Calculated properties

trigonal Mn6SSe4Te [P3m1, No. 156] by r²SCAN -> largest on-site spin moment 4.484 μB
Cs2FeH4 [I4/mmm] by GGA-PBEsol -> largest on-site spin moment 2.027 μB